DFT results

The (100) facet of LaPdSb<sub>2</sub> in #129 (film 4.5 angstroms in thickness) was studied in DFT (PBEsol), where its workfunction equals 4.09 eV.
In<sub>4</sub>GaTe<sub>3</sub>Se<sub>2</sub> in #166 was studied in r2SCAN meta-GGA, where its a-axis lattice constant equals 4.246 angstrom, its unit cell dimension c equals 52.31 angstrom, its ρ<sub>calc</sub> equals 6.524 g cm⁻³, its ⟨d<sub>NN</sub>⟩ equals 2.983 angstrom and its minimum interatomic distance equals 2.957 angstrom.
CaAgAl<sub>3</sub> in #107 was studied in PET-MAD-S 1.6 (machine-learned potential), where its atomic volume equals 20.5 Å³/atom.
Te substituting for Br in CuGaBr4 in I-4 (1 in 20) was studied in r²SCAN+rVV10, where its total magnetization of the cell equals 1 μ_B.
Chlorine at the sulfur position (Cl<sub>S</sub>) in Y<sub>2</sub>SiS in #141 (dopant: Cl, 6.25%) was studied in SOGGA11, where its D(E) averaged from about 0.4 eV below to about 0.4 eV above E<sub>F</sub> equals 0.218 states/eV per atom.
Within DFT (PBEsol), Pt<sub>3</sub>Cu in #123 is found to have a D(E) averaged from about 0.2 eV below to about 0.2 eV above E<sub>F</sub> of 1.432 states/eV per atom and an average electron speed at the Fermi level of 3.305 10⁵ m/s.
A sheet of MoTe2 was studied in HSE06 hybrid DFT, where its enthalpy of formation equals -0.33 eV per atom.
Within HISS, the (100) facet of Ca<sub>2</sub>CuFeO<sub>3</sub>S in #129 (film 9.4 angstroms in thickness) (remark: doubtful: the run may have ended in a false, metastable or unconverged electronic or spin state) is found to have a magnetic moment of 0.54 Bohr magnetons per atom.
Pb8SeSTe6 in P-1 was studied in r2SCAN meta-GGA (remark: doubtful), where its conduction-band effective mass equals 0.15 mₑ.
A neutral Ar interstitial in Ag14InSn in P4/mmm (32-atom cell) was studied in r2SCAN meta-GGA, where its D(E) averaged from about 0.4 eV below to about 0.4 eV above E<sub>F</sub> equals 0.266 states/eV per atom.
Within PET-OMAD-S (machine-learned potential), TaPd<sub>2</sub>Cu in #139 is found to have an enthalpy of formation of -0.35 eV per atom.
A neutral Te vacancy (next to 4 Zn) in Be2Zn2STe3 in P-4m2 (32-atom cell, from the pure elements) was studied in DFT (PBEsol) (remark: doubtful: this method may have relaxed the cell to another structure than the given one), where its ΔE<sub>f</sub> equals 2.88 eV.
The (110) facet of ordered InAs<sub>0.5</sub>Sb<sub>0.5</sub> in #26 (film 11.6 angstroms in thickness) was studied in HSEsol (remark: doubtful: it includes the strain energy of another functional's geometry), where its surface energy γ equals 0.44 J/m^2.
Within r²SCAN+SOC, bromine at the polonium position (Br<sub>Po</sub>) in Ra<sub>2</sub>CuPoO<sub>6</sub> in #225 (1 out of 4) is found to have a D(E) averaged from about 0.4 eV below to about 0.4 eV above E<sub>F</sub> of 0.266 states/eV per atom.
Within r²SCAN+rVV10, a neutral Se-on-P antisite in La8P3Se5 in R-3m (32-atom cell, from the pure elements) (remark: doubtful: it includes the strain energy of another functional's geometry) is found to have a ΔE<sub>f</sub> of -0.65 eV.
Within HSE06 hybrid DFT, Y<sub>4</sub>Hf<sub>4</sub>Zn<sub>7</sub>Cd in #139 (near configuration) (remark: doubtful: it includes the strain energy of another functional's geometry) is found to have a pair interaction energy (negative = attractive) of -0.058 eV.
Arsenic at the oxygen position (As<sub>O</sub>) (site 4 of 4) in La<sub>3</sub>InO<sub>6</sub> in #36 (1 out of 24) was studied in HSE06 hybrid DFT, where its substitution energy equals 5.59 eV.
B<sub>24</sub>AuSi<sub>7</sub> in #8 (near configuration) was studied in CHGNet 0.3.0 (machine-learned potential), where its pair interaction energy (negative = attractive) equals 0.462 eV.
H<sub>2</sub>VSeO<sub>5</sub> in #2 was studied in r²SCAN+D3(BJ), where its maximum local spin moment equals 1.028 μ_B.
Within DFT (PBEsol), the (010) facet of Sc<sub>3</sub>Mn<sub>2</sub>PdGe<sub>3</sub> in #38 (film 5.6 angstroms in thickness) (remark: not the ground state) is found to have a workfunction of 3.45 eV.
The (11-20) surface of InGaAsSb in P3m1 (8.6 Å film) was studied in r2SCAN meta-GGA, where its valence band maximum below the vacuum level equals 5.11 eV.
KCdSbCl<sub>6</sub> in #149 was studied in N12, where its average high-frequency dielectric constant equals 3.101, its direction-averaged n(0) equals 1.761 and its double refraction (n<sub>e</sub> − n<sub>o</sub>) equals -0.175.
Within DD-RSH-CAM, the neutral antimony self-interstitial (Sb<sub>i</sub>) in Ca<sub>3</sub>SbBr<sub>3</sub> in #221 (periodic cell with 28 atoms) is found to have a calculated largest gap near E<sub>F</sub> of 1.524 eV, a calculated energy gap between occupied and unoccupied states of 0.799 eV, a total magnetization of the cell of 1 μ_B and a maximum local spin moment of 0.290 μ_B.
Within DFT (PBEsol), a neutral Mg-on-Sn antisite (site 1 of 2) in Mg5AgSn4 in P4/mmm (40-atom cell) is found to have a D(E) averaged from about 0.4 eV below to about 0.4 eV above E<sub>F</sub> of 0.431 states/eV per atom.
Within SCAN+rVV10, the (11-20) surface of HgZn2S2Se in P3m1 (9.9 Å film) is found to have a valence band maximum below the vacuum level of 5.99 eV.
Bromine at the sulfur position (Br<sub>S</sub>) (site 4 of 4) in Ta<sub>2</sub>NbWS<sub>8</sub> in #25 (1 out of 32) was studied in MS-PBEl, where its D(E) averaged from about 0.4 eV below to about 0.4 eV above E<sub>F</sub> equals 0.471 states/eV per atom.
Within r²SCAN+rVV10, the (11-20) surface of RbFeO6I in P312 (5.0 Å film) is found to have a maximum local spin moment of 2.801 μ_B.
Within r2SCAN meta-GGA, zinc at the gallium position (Zn<sub>Ga</sub>) (next to 2 N) in Ga<sub>4</sub>NAs<sub>3</sub> in #38 (1 out of 16) is found to have a substitution energy of 0.05 eV.
Germanium at the bismuth position (Ge<sub>Bi</sub>) in BiInO<sub>3</sub> (bismuth indate) in #62 (1 out of 8) was studied in r2SCAN meta-GGA, where its a-axis lattice constant equals 6.031 angstrom, its b equals 8.115 angstrom, its unit cell dimension c equals 5.562 angstrom, its average nearest-neighbor distance at the 3-coordinate dopant site equals 1.832 angstrom and its atomic volume change ΔΩ/Ω<sub>0</sub> equals -0.933 %.
Lutetium at the cadmium position (Lu<sub>Cd</sub>) in stannite Cu<sub>2</sub>CdGeTe<sub>4</sub> (1 out of 4) was studied in HSE06 hybrid DFT (remark: doubtful), where its total magnetization of the cell equals 0.250 μ_B and its maximum local spin moment equals 0.033 μ_B.
CaPtP in #187 was studied in r2SCAN meta-GGA, where its a-axis lattice constant equals 4.035 angstrom, its unit cell dimension c equals 4.244 angstrom, its ρ<sub>calc</sub> equals 7.386 g cm⁻³, its ⟨d<sub>NN</sub>⟩ equals 2.603 angstrom and its minimum interatomic distance equals 2.329 angstrom.
A neutral barium vacancy (V<sub>Ba</sub>) (next to 2 N and 1 P) in Ba<sub>6</sub>PN<sub>2</sub> in #2 (periodic cell with 36 atoms) was studied in HSE06 hybrid DFT, where its D(E) averaged from about 0.4 eV below to about 0.4 eV above E<sub>F</sub> equals 0.336 states/eV per atom.